T-phase (P4mm) BaTiO3 (001) layer between two grounded Cr (001) contacts, 16 cation planes thick, ending in TiO2 below and BaO above, bcc Cr strained to fit the film, abrupt single-domain model, polarized away from the top interface, reached by spontaneous reversal from the opposite polarity, planes counted from the interface that the polarization points away from
functional: r²SCAN+rVV10
remark: not checked against measurements
layer-resolved density of states at EF for cation layer 7: 0.0037 per eV per cation
layer-resolved density of states at EF for cation layer 8: 0.23 per eV per cation
layer-resolved density of states at EF for cation layer 9: 0.0026 per eV per cation
layer-resolved density of states at EF for cation layer 10: 0.18 per eV per cation
layer-resolved density of states at EF for cation layer 11: 0.0022 per eV per cation
layer-resolved density of states at EF for cation layer 12: 0.17 per eV per cation

hydroxylated β-Ga2O3(010) surface (5.8 terminal OH nm⁻², 5.8 bridging OH nm⁻²), reaction O-H* + GaMe2(OiPr) → O-GaMe(OiPr)* + CH4 (first ligand exchange), in-plane supercell area 1.37 nm²
functional: rev-vdW-DF2//r²SCAN+rVV10
remark: not checked against measurements; other bonds change too
reaction energy excluding product desorption (separated reactants to adsorbed products): -2.19 eV